Computed values

Ag₃In(PO₄)₂ (C2/m, no. 12), mobile electrons; r2SCAN+SOC; highest power factor normalised by the relaxation time at 300 K 2.8 ×10¹⁰ W/(m K² s); highest power factor normalised by the relaxation time at 600 K 7.7 ×10¹⁰ W/(m K² s); highest power factor normalised by the relaxation time at 900 K 14 ×10¹⁰ W/(m K² s)